Relaxed structures from a DFT study of these cases:
- an O vacancy with added NH near the interface of Al2O3 on cation-terminated In0.5Ga0.5As(001)
- an O vacancy near the interface of Al2O3 on cation-terminated In0.5Ga0.5As(001)

They can include metastable forms and reference structures, such as a clean host or a free molecule. Learned potentials proposed many of the starting structures, and made any amorphous part.

A periodic cell (Al58As48Ga28H3In28NO97), relaxed in r2SCAN:
263
Lattice="11.849 0 0 0 11.7451 0 0.4268 0.5867 31.418" pbc="T T T"
In 6.543 5.649 0.027
In 0.498 0.113 0.088
Ga 9.107 3.141 0.102
O 7.897 10.606 0.15
Ga 2.692 3.321 0.256
In 11.445 6.618 0.292
In 6.149 0.074 0.469
Ga 2.936 9.17 0.87
Ga 8.995 9.287 0.871
As 4.407 4.757 1.517
As 7.669 1.823 1.662
As 10.274 4.716 1.663
As 1.71 1.679 1.839
As 1.571 7.473 1.837
As 7.553 7.478 1.755
As 10.574 10.79 1.895
As 4.444 10.638 2.014
In 0.071 3.229 3.125
In 5.947 3.282 3.079
Ga 9.045 0.38 3.229
Ga 3.129 6.091 3.196
Ga 8.906 6.081 3.247
In 6.023 8.974 3.293
In 0.109 9.123 3.325
Ga 3.032 0.356 3.405
As 1.714 4.644 4.632
As 7.663 10.553 4.621
As 4.49 1.81 4.716
As 10.333 1.851 4.715
As 7.545 4.638 4.693
As 4.358 7.6 4.734
As 10.322 7.578 4.671
As 1.711 10.556 4.796
In 6.063 0.255 6.131
In 0.121 6.135 6.115
Ga 8.984 9.083 6.123
In 11.912 0.32 6.163
Ga 3.065 3.227 6.153
Ga 8.945 3.237 6.184
In 6.001 6.145 6.172
Ga 3.051 9.089 6.231
As 7.614 1.737 7.639
As 1.696 1.766 7.617
As 4.407 4.679 7.635
As 10.347 4.697 7.608
As 1.673 7.607 7.64
As 7.61 7.641 7.604
As 4.445 10.568 7.63
As 10.328 10.552 7.602
Ga 3.058 0.29 9.074
Ga 8.98 0.262 9.087
In 6.01 3.213 9.101
In 11.932 3.218 9.091
Ga 3.049 6.143 9.085
Ga 8.989 6.175 9.058
In 6.016 9.087 9.103
In 11.907 9.083 9.087
As 10.349 1.725 10.55
As 1.669 4.711 10.547
As 7.623 4.719 10.525
As 4.43 7.58 10.547
As 1.666 10.568 10.517
As 4.41 1.747 10.56
As 10.338 7.598 10.57
As 7.618 10.547 10.56
Ga 3.015 9.055 11.928
In 6.052 0.307 12.02
In 11.938 0.263 12.047
Ga 3.033 3.242 11.983
Ga 8.992 3.246 11.967
Ga 8.947 9.045 12.02
In 6.052 6.157 12.063
In 11.946 6.153 12.072
As 4.4 10.499 13.333
As 7.63 1.844 13.449
As 1.656 1.826 13.46
As 10.36 4.639 13.508
As 4.412 4.672 13.47
As 1.698 7.657 13.506
As 10.306 10.503 13.461
As 7.642 7.598 13.579
Ga 3.073 12.011 14.707
Ga 8.982 0.321 14.842
Ga 3.083 6.162 14.928
In 5.941 9.117 14.915
In 5.969 3.209 14.983
Ga 9.022 6.048 15.035
In 11.813 8.989 14.984
In 11.926 3.224 15.077
As 1.597 10.698 16.151
As 7.425 10.82 16.23
As 4.471 1.495 16.296
As 1.772 4.724 16.444
As 4.519 7.527 16.45
As 10.358 1.592 16.467
As 7.632 4.54 16.509
As 10.387 7.46 16.579
Ga 2.845 9.027 17.356
Ga 8.712 9.145 17.357
Ga 3.069 2.945 17.602
In 0.449 0.516 17.944
In 6.599 6.496 17.873
Ga 8.856 2.826 17.968
O 1.481 7.986 18.145
In 6.057 0.425 18.211
In 0.43 6.173 18.221
N 7.513 8.204 18.454
O 1.621 2.156 18.551
O 7.823 1.505 18.911
O 4.335 3.328 18.931
O 9.06 10.258 18.925
H 9.628 3.684 19.009
O 2.709 10.05 19.04
H 5.767 9.439 19.067
O 3.41 6.028 19.5
O 5.53 10.277 19.506
O 4.308 0.731 19.601
Al 1.367 8.955 19.589
O 0.719 4.642 19.728
Al 4.608 4.833 19.761
O 6.12 5.761 19.823
Al 8.108 9.002 19.93
O 11.746 11.854 19.914
Al 1.153 2.973 20.041
O 11.59 9.407 19.99
Al 10.332 10.727 20.062
Al 3.887 10.845 20.089
O 11.761 6.963 20.455
Al 4.368 2.259 20.576
Al 8.02 1.476 20.722
O 11.482 2.532 20.834
O 6.279 2.203 20.91
O 2.289 8.303 20.947
Al 3.124 6.795 20.989
O 9.605 0.452 21.084
O 2.592 2.932 21.079
Al 0.46 5.517 21.22
O 9.431 9.366 21.172
O 7.261 8.124 21.281
O 4.749 4.021 21.371
Al 6.216 6.677 21.36
Al 11.04 8.315 21.36
O 8.586 3.082 21.503
Al 11.469 0.87 21.62
O 3.143 10.635 21.765
Al 6.719 3.693 21.911
O 7.375 11.946 21.928
Al 10.31 3.296 21.956
O 2.125 5.655 21.971
O 4.57 6.915 21.99
O 4.312 1.192 22.184
O 10.97 4.924 22.241
O 1.263 0.934 22.41
Al 3.08 4.082 22.424
O 6.939 5.43 22.402
O 9.949 7.424 22.543
Al 2.164 9.236 22.462
Al 5.999 1.101 22.607
Al 8.494 8.485 22.579
O 0.346 9.009 22.575
Al 8.992 11.532 22.812
Al 2.88 12.1 22.837
O 10.881 11.382 22.943
O 11.021 2.312 23.261
O 6.539 2.702 23.366
Al 10.314 6.026 23.529
O 1.627 3.75 23.617
O 2.917 8.106 23.629
O 8.629 9.949 23.631
O 4.174 4.746 23.699
Al 1.064 2.067 23.807
Al 3.843 6.561 23.803
Al 11.835 10.229 23.827
O 7.643 7.683 23.93
O 8.868 1.165 23.971
Al 7.258 5.99 24.088
O 1.825 10.342 24.058
O 8.965 5.193 24.272
O 6.198 0.463 24.38
O 2.814 1.284 24.376
O 11.789 6.356 24.466
Al 7.352 1.784 24.607
Al 1.221 5.11 24.742
O 5.33 6.813 24.718
Al 10.331 1.703 24.935
Al 2.444 8.988 25.092
Al 8.235 8.964 25.128
O 12.109 1.441 25.242
Al 5.051 4.619 25.245
O 6.809 4.768 25.279
O 2.666 5.952 25.257
O 11.054 9.584 25.257
O 6.406 9.563 25.392
O 9.535 7.591 25.584
Al 8.558 4.15 25.734
Al 11.443 7.78 25.724
O 10.272 3.377 25.803
Al 3.714 1.453 25.897
Al 5.448 8.168 25.879
Al 6.106 11.236 25.865
O 4.649 3.011 25.978
O 7.87 2.52 26.067
O 1.285 8.329 26.215
O 3.774 8.756 26.206
O 9.778 0.512 26.295
O 1.075 4.301 26.323
O 4.596 11.797 26.551
O 8.628 9.725 26.715
Al 10.325 10.524 26.725
Al 0.768 1.055 26.855
O 4.559 5.356 26.901
Al 2.653 5.109 27.033
O 2.421 1.492 27.14
Al 11.455 3.678 27.113
O 11.182 6.565 27.071
Al 9.419 6.658 27.076
O 6.606 7.479 27.078
O 12.13 11.182 27.084
O 6.973 12.061 27.215
O 8.745 5.056 27.272
Al 8.484 1.288 27.39
Al 2.64 8.1 27.597
Al 4.886 3.664 27.75
O 11.575 2.074 27.882
O 1.953 6.46 27.989
Al 7.656 8.846 28.049
Al 5.627 6.339 28.124
O 3.136 3.814 28.224
O 10.853 9.456 28.227
O 4.199 7.563 28.408
O 6.077 9.716 28.44
Al 5.446 12.104 28.371
O 4.945 2.092 28.48
O 8.787 2.677 28.546
O 6.285 4.625 28.486
Al 12.148 6.212 28.472
O 8.892 7.476 28.479
Al 0.401 10.41 28.636
Al 8.026 4.234 28.738
O 11.785 4.501 28.707
O 1.998 9.524 28.691
Al 3.111 1.957 28.775
O 9.27 12.062 28.84
O 3.741 11.904 29.16
Al 10.615 1.392 29.253
Al 5.22 8.569 29.435
Al 10.016 8.483 29.477
O 8.461 9.513 29.531
O 6.221 7.125 29.741
O 11.463 7.195 29.695
O 11.79 11.764 29.738
Al 3.054 10.473 29.774
Al 8.107 11.171 29.81
O 6.546 12.027 29.843
O 1.742 2.131 29.927
Al 0.665 3.539 30.042
O 8.344 4.766 30.446
O 10.914 2.677 30.576
O 4.207 9.379 30.594
H 4.148 3.247 30.699
O 1.519 4.657 31.081
O 10.475 8.821 31.196
O 2.159 10.772 31.255

A periodic cell (Al58As48Ga28H3In28NO97, charge +1, net moment 1 μB), relaxed in r2SCAN:
263
Lattice="11.849 0 0 0 11.7451 0 0.4268 0.5867 31.418" pbc="T T T"
In 6.543 5.628 0.017
In 0.472 0.121 0.053
Ga 9.11 3.137 0.103
O 7.883 10.601 0.137
Ga 2.666 3.313 0.239
In 11.447 6.609 0.275
In 6.141 0.071 0.453
Ga 8.986 9.284 0.847
Ga 2.923 9.18 0.863
As 4.393 4.75 1.517
As 7.66 1.817 1.664
As 10.27 4.721 1.667
As 7.548 7.472 1.747
As 1.692 1.67 1.831
As 1.562 7.475 1.836
As 10.559 10.791 1.887
As 4.436 10.643 2.015
In 0.062 3.227 3.118
In 5.935 3.279 3.074
Ga 9.031 0.375 3.228
Ga 3.12 6.09 3.191
Ga 8.898 6.084 3.248
In 6.016 8.97 3.278
In 0.094 9.125 3.313
Ga 3.018 0.358 3.403
As 1.702 4.643 4.634
As 7.647 10.55 4.625
As 4.474 1.814 4.721
As 10.321 1.853 4.715
As 7.534 4.637 4.694
As 4.348 7.606 4.732
As 10.309 7.587 4.678
As 1.698 10.552 4.797
In 6.049 0.257 6.135
In 0.108 6.136 6.118
Ga 8.97 9.089 6.139
In 11.899 0.322 6.163
Ga 3.051 3.231 6.167
Ga 8.934 3.24 6.192
In 5.987 6.147 6.17
Ga 3.041 9.089 6.238
As 7.603 1.737 7.647
As 1.682 1.764 7.627
As 4.394 4.691 7.646
As 10.334 4.703 7.618
As 1.662 7.606 7.647
As 7.591 7.641 7.613
As 4.432 10.572 7.639
As 10.317 10.563 7.615
Ga 3.044 0.291 9.096
Ga 8.972 0.273 9.116
In 6.002 3.221 9.111
In 11.92 3.222 9.106
Ga 3.035 6.149 9.113
Ga 8.971 6.179 9.078
In 6 9.089 9.126
In 11.899 9.09 9.098
As 7.61 4.723 10.545
As 1.651 10.571 10.539
As 10.339 1.741 10.579
As 4.399 1.756 10.566
As 1.652 4.713 10.568
As 4.407 7.594 10.577
As 10.326 7.608 10.575
As 7.61 10.547 10.578
In 6.04 0.317 12.036
Ga 3.023 3.242 12.009
Ga 8.983 3.266 12.011
Ga 2.986 9.063 11.981
In 11.93 0.272 12.084
In 6.036 6.164 12.09
In 11.922 6.16 12.093
Ga 8.954 9.058 12.05
As 4.381 10.526 13.357
As 1.646 1.837 13.49
As 7.619 1.847 13.468
As 4.394 4.676 13.486
As 1.635 7.674 13.546
As 10.308 10.507 13.503
As 10.35 4.664 13.556
As 7.645 7.605 13.587
Ga 3.063 0.288 14.766
Ga 8.99 0.344 14.876
Ga 3.017 6.145 14.928
In 5.967 9.158 14.907
In 5.956 3.21 15.008
In 11.926 3.237 15.126
Ga 9.015 6.091 15.092
In 11.79 9.018 15.099
As 1.618 10.707 16.224
As 4.488 1.499 16.335
As 7.449 10.844 16.276
As 4.489 7.521 16.367
As 10.381 1.585 16.499
As 7.66 4.519 16.517
As 1.751 4.74 16.497
As 10.353 7.479 16.711
Ga 2.914 9.038 17.412
Ga 8.714 9.172 17.494
Ga 3.067 2.942 17.642
In 6.451 6.382 17.818
H 6.383 8.812 17.778
In 0.445 0.492 18.038
Ga 8.9 2.821 18.015
O 1.525 8.02 18.159
In 6.074 0.458 18.32
In 0.479 6.216 18.336
N 7.133 8.32 18.263
O 1.617 2.153 18.582
O 7.871 1.51 18.936
O 4.346 3.353 18.944
H 9.662 3.73 19.012
O 2.853 10.023 19.087
O 8.775 10.181 19.142
O 3.41 6.048 19.515
O 4.293 0.744 19.585
Al 1.383 9.009 19.597
O 5.758 10.361 19.736
O 0.755 4.646 19.773
Al 4.6 4.848 19.803
O 6.115 5.797 19.818
Al 7.236 9.376 19.826
O 11.535 9.36 19.853
O 11.688 11.789 19.965
Al 1.167 2.974 20.08
Al 10.226 10.663 20.144
Al 4.043 10.833 20.161
O 11.799 6.969 20.472
Al 4.382 2.263 20.592
Al 8.043 1.486 20.762
O 11.482 2.524 20.822
O 6.294 2.205 20.897
Al 3.134 6.83 21.003
O 2.285 8.328 20.956
O 9.607 0.507 21.127
O 2.617 2.945 21.096
O 7.244 8.219 21.199
Al 0.488 5.53 21.263
Al 11.037 8.357 21.35
O 4.773 4.026 21.387
Al 6.239 6.721 21.368
O 9.621 9.559 21.424
O 8.59 3.111 21.504
Al 11.45 0.873 21.655
O 3.202 10.63 21.8
Al 6.732 3.699 21.912
O 7.377 11.93 21.926
Al 10.318 3.304 21.952
O 2.157 5.677 21.996
O 4.59 6.944 21.989
O 4.33 1.19 22.172
O 10.989 4.923 22.245
O 1.278 0.94 22.396
Al 3.094 4.092 22.447
O 6.957 5.446 22.372
O 9.931 7.404 22.481
Al 8.534 8.563 22.514
O 0.367 9.059 22.539
Al 2.182 9.255 22.478
Al 6.011 1.089 22.615
Al 9.011 11.502 22.821
Al 2.894 12.109 22.835
O 10.892 11.452 23.042
O 11.038 2.321 23.248
O 6.543 2.7 23.36
Al 10.309 6.042 23.504
O 1.631 3.761 23.614
O 2.915 8.11 23.641
O 4.188 4.76 23.705
O 8.581 9.974 23.683
Al 1.075 2.072 23.803
Al 3.839 6.568 23.814
O 7.634 7.696 23.839
Al 11.836 10.235 23.831
O 8.859 1.18 23.957
Al 7.297 5.997 24.058
O 1.825 10.346 24.075
O 8.979 5.184 24.249
O 6.193 0.465 24.381
O 2.827 1.301 24.365
O 11.786 6.371 24.448
Al 7.35 1.787 24.611
Al 1.214 5.118 24.74
O 5.317 6.812 24.741
Al 10.34 1.679 24.903
Al 8.2 8.945 25.109
Al 2.434 8.991 25.106
O 12.119 1.456 25.24
Al 5.067 4.65 25.25
O 11.047 9.56 25.247
O 6.828 4.784 25.258
O 2.663 5.95 25.263
O 6.38 9.547 25.4
O 9.499 7.567 25.562
Al 8.564 4.142 25.715
Al 11.432 7.776 25.713
O 10.263 3.358 25.785
Al 3.719 1.465 25.892
Al 5.424 8.161 25.902
Al 6.098 11.227 25.857
O 4.656 3.026 25.974
O 7.852 2.522 26.082
O 1.274 8.32 26.221
O 3.758 8.76 26.227
O 9.773 0.498 26.276
O 1.064 4.308 26.319
O 4.593 11.803 26.548
O 8.614 9.7 26.708
Al 10.308 10.507 26.708
Al 0.763 1.051 26.85
O 4.562 5.359 26.915
Al 2.649 5.109 27.03
O 2.419 1.493 27.132
Al 11.444 3.668 27.093
Al 9.402 6.649 27.063
O 11.166 6.569 27.058
O 6.596 7.473 27.093
O 12.119 11.177 27.071
O 6.966 12.05 27.211
O 8.755 5.035 27.264
Al 8.481 1.268 27.368
Al 2.624 8.098 27.605
Al 4.886 3.662 27.745
O 11.575 2.074 27.879
O 1.944 6.454 27.994
Al 7.651 8.832 28.044
Al 5.624 6.33 28.135
O 3.132 3.813 28.222
O 10.84 9.451 28.221
O 4.188 7.561 28.418
Al 5.433 12.103 28.357
O 4.939 2.091 28.479
O 6.299 4.609 28.485
Al 12.133 6.207 28.454
O 8.884 7.458 28.476
O 6.079 9.711 28.456
O 8.846 2.655 28.552
Al 12.227 10.419 28.629
Al 8.044 4.211 28.725
O 11.766 4.497 28.694
O 1.975 9.525 28.699
Al 3.105 1.956 28.764
O 9.248 12.037 28.819
Al 10.553 1.426 29.224
O 3.729 11.903 29.156
Al 5.21 8.566 29.441
Al 10.01 8.471 29.468
O 8.453 9.492 29.539
O 11.452 7.182 29.688
O 11.755 11.78 29.725
O 6.203 7.113 29.756
Al 3.038 10.474 29.769
Al 8.084 11.151 29.79
O 6.532 12.028 29.837
O 1.745 2.139 29.931
Al 0.651 3.538 30.022
O 8.344 4.744 30.443
O 10.905 2.68 30.581
O 4.194 9.383 30.597
H 4.151 3.263 30.703
O 1.492 4.654 31.081
O 10.474 8.811 31.192
O 2.147 10.782 31.256

A periodic cell (Al58As48Ga28H3In28NO97), relaxed in HSE06:
263
Lattice="11.849 0 0 0 11.7451 0 0.4268 0.5867 31.418" pbc="T T T"
In 6.518 5.668 0.022
In 0.548 0.09 0.121
Ga 9.078 3.131 0.054
O 7.875 10.566 0.143
Ga 2.693 3.32 0.251
In 11.408 6.61 0.275
In 6.147 0.047 0.461
Ga 2.958 9.15 0.861
Ga 8.976 9.262 0.872
As 4.407 4.758 1.52
As 7.654 1.814 1.642
As 10.255 4.702 1.646
As 1.546 7.474 1.82
As 7.529 7.471 1.775
As 1.71 1.693 1.852
As 10.568 10.775 1.883
As 4.447 10.632 2.022
In 0.054 3.239 3.126
In 5.947 3.281 3.075
Ga 9.039 0.383 3.218
Ga 3.109 6.098 3.191
Ga 8.902 6.077 3.249
In 6.016 8.979 3.315
In 0.104 9.123 3.325
Ga 3.032 0.36 3.412
As 1.69 4.66 4.635
As 7.649 10.571 4.629
As 4.485 1.825 4.719
As 10.322 1.859 4.714
As 7.528 4.647 4.695
As 4.339 7.61 4.739
As 10.313 7.589 4.674
As 1.693 10.569 4.798
In 6.053 0.278 6.142
In 0.107 6.156 6.127
Ga 8.975 9.103 6.131
In 11.9 0.336 6.167
Ga 3.049 3.245 6.156
Ga 8.933 3.254 6.192
In 5.989 6.161 6.173
Ga 3.036 9.108 6.241
As 1.673 1.791 7.623
As 4.391 4.706 7.637
As 10.332 4.724 7.619
As 7.586 7.668 7.609
As 4.429 10.599 7.64
As 10.315 10.58 7.612
As 7.591 1.767 7.652
As 1.643 7.64 7.654
Ga 3.036 0.323 9.093
Ga 8.966 0.298 9.1
In 5.989 3.249 9.112
In 11.915 3.247 9.1
Ga 3.032 6.176 9.09
Ga 8.972 6.212 9.073
In 6.002 9.124 9.112
In 11.888 9.125 9.111
As 7.595 4.759 10.539
As 1.633 10.619 10.549
As 4.389 1.793 10.577
As 10.333 1.765 10.567
As 1.646 4.747 10.552
As 4.409 7.624 10.551
As 10.311 7.65 10.592
As 7.593 10.593 10.573
Ga 2.987 9.09 11.945
In 6.032 0.358 12.033
Ga 3.008 3.292 12.006
Ga 8.971 3.289 11.981
In 11.912 0.322 12.092
In 6.034 6.217 12.067
In 11.932 6.198 12.071
Ga 8.925 9.113 12.056
As 4.368 10.562 13.336
As 1.618 1.908 13.505
As 7.597 1.899 13.474
As 4.396 4.742 13.483
As 10.322 4.715 13.504
As 1.655 7.705 13.52
As 10.291 10.56 13.515
As 7.591 7.67 13.598
Ga 3.03 0.313 14.726
Ga 8.953 0.394 14.885
Ga 3.056 6.225 14.938
In 5.898 9.206 14.931
In 5.949 3.292 14.996
Ga 9.042 6.177 15.044
In 11.778 9.014 15.049
In 11.873 3.339 15.101
As 1.59 10.716 16.165
As 4.475 1.542 16.273
As 7.455 10.813 16.29
As 10.345 1.695 16.477
As 7.635 4.64 16.502
As 1.748 4.809 16.483
As 4.429 7.647 16.493
As 10.449 7.417 16.645
Ga 8.982 9.231 17.403
Ga 2.963 2.897 17.55
Ga 2.818 9.179 17.565
In 6.508 6.566 17.817
In 0.261 0.381 17.93
H 6.695 8.996 17.868
Ga 8.852 2.929 17.962
In 6.08 0.489 18.173
O 9.935 10.517 18.329
O 1.298 8.416 18.382
N 7.391 8.447 18.373
O 1.558 2.045 18.481
In 0.967 6.324 18.507
O 7.851 1.538 18.878
O 4.158 3.419 18.89
H 9.573 3.759 19.063
O 2.923 10.212 19.149
O 3.021 6.171 19.514
O 4.525 0.803 19.643
Al 4.283 4.953 19.691
O 5.793 5.886 19.68
O 0.728 4.454 19.79
Al 1.231 9.608 19.761
O 5.74 10.24 19.892
Al 1.202 2.795 20.026
Al 9.998 10.42 20.033
O 0.544 11.417 19.953
Al 7.072 9.15 20.075
Al 4.141 10.903 20.226
O 11.326 9.31 20.376
Al 8.113 1.469 20.641
Al 4.438 2.39 20.569
O 12.037 6.826 20.567
O 11.562 2.232 20.836
O 8.649 9.559 20.826
O 6.384 2.408 20.923
O 9.762 12.023 20.905
O 2.175 8.564 21.004
O 2.575 2.779 21.13
Al 2.844 6.949 21.066
O 4.508 4.172 21.262
Al 0.496 5.3 21.275
O 6.942 7.909 21.321
Al 5.961 6.464 21.352
Al 11.684 0.509 21.451
O 8.787 2.975 21.49
Al 11.371 8.082 21.569
O 3.324 10.719 21.9
O 7.502 12.061 21.889
Al 10.487 3.12 21.976
Al 7.14 3.626 21.991
O 4.365 6.854 21.964
O 2.076 5.635 22.066
O 4.444 1.328 22.188
O 10.932 4.833 22.215
Al 3.07 4.059 22.417
O 6.914 5.344 22.35
O 9.916 7.435 22.371
Al 8.37 8.452 22.364
O 1.307 0.827 22.476
Al 6.113 1.168 22.603
Al 2.28 9.35 22.591
Al 9.089 11.468 22.73
Al 3.009 0.499 22.81
O 0.461 8.862 22.838
O 10.964 11.257 22.854
O 11.092 2.355 23.401
O 6.77 2.676 23.404
Al 10.247 6.014 23.46
O 8.671 9.876 23.476
O 1.618 3.708 23.598
O 4.183 4.692 23.711
O 3.009 8.136 23.666
Al 1.054 2.018 23.819
Al 3.814 6.514 23.794
O 7.693 7.648 23.839
Al 11.895 10.212 23.908
O 9.01 1.028 23.973
Al 7.198 5.992 24.06
O 8.921 5.159 24.206
O 1.861 10.338 24.172
O 6.284 12.168 24.345
O 2.873 1.326 24.373
O 11.74 6.319 24.398
Al 7.507 1.656 24.608
O 5.364 6.804 24.627
Al 1.196 5.083 24.693
Al 10.381 1.697 25.001
Al 8.298 8.932 25.014
Al 2.463 8.948 25.135
Al 5.061 4.56 25.237
O 2.631 5.946 25.204
O 12.147 1.367 25.275
O 6.805 4.761 25.266
O 6.432 9.541 25.327
O 11.04 9.583 25.291
O 9.554 7.551 25.512
Al 8.553 4.142 25.713
Al 11.45 7.753 25.685
O 10.288 3.382 25.843
Al 5.466 8.151 25.812
Al 6.147 11.208 25.849
Al 3.742 1.443 25.907
O 7.941 2.485 26.024
O 4.676 2.986 25.997
O 1.282 8.293 26.222
O 3.797 8.694 26.233
O 1.079 4.293 26.294
O 9.802 0.515 26.362
O 4.642 11.791 26.525
O 8.636 9.698 26.632
Al 10.326 10.513 26.738
Al 0.801 1.022 26.885
O 4.535 5.353 26.855
Al 2.643 5.093 26.998
O 11.177 6.555 27.043
Al 9.415 6.656 27.03
O 6.576 7.47 27.046
O 2.45 1.466 27.144
Al 11.485 3.662 27.12
O 12.152 11.158 27.111
O 8.707 5.075 27.24
O 7.008 12.049 27.206
Al 8.494 1.317 27.43
Al 2.656 8.065 27.618
Al 4.871 3.663 27.748
O 11.609 2.058 27.902
O 1.951 6.435 27.972
Al 7.647 8.856 27.981
Al 5.601 6.351 28.105
O 3.127 3.804 28.202
O 10.846 9.465 28.235
Al 12.141 6.21 28.45
O 8.886 7.492 28.42
O 6.064 9.712 28.386
Al 5.464 12.099 28.352
O 4.949 2.089 28.482
O 8.643 2.714 28.54
O 6.234 4.656 28.483
O 4.188 7.53 28.454
Al 0.423 10.367 28.643
Al 7.973 4.28 28.722
O 11.801 4.496 28.697
O 2.018 9.495 28.701
Al 3.125 1.944 28.776
O 9.294 12.122 28.904
O 3.758 11.888 29.135
Al 10.721 1.323 29.289
Al 9.99 8.48 29.449
Al 5.24 8.571 29.414
O 8.453 9.536 29.457
O 6.25 7.141 29.722
O 11.462 7.197 29.672
Al 3.082 10.463 29.765
Al 8.115 11.18 29.804
O 11.85 11.715 29.765
O 6.546 12.013 29.836
O 1.751 2.113 29.925
Al 0.675 3.526 30.034
O 8.316 4.796 30.436
O 10.917 2.669 30.554
O 4.24 9.38 30.586
H 4.151 3.236 30.695
O 1.52 4.638 31.075
O 10.418 8.78 31.178
O 2.201 10.769 31.249
